{"formula": "clean Ni(111) single-crystal surface", "case": "ordered monolayer of the phosphonic acid C8H19O3P (R-PO(OH)2 → RPO3H* + ½ H2, R = octyl), packing density 3.21 molecules/nm², 1 per supercell", "xc": "optB88-vdW on rev-vdW-DF2 geometries", "remark": "not checked against measurements; uncertain by about 0.2 μB", "spin moment change Δm_s of the FM slab on coating [μB per molecule]": 0.1}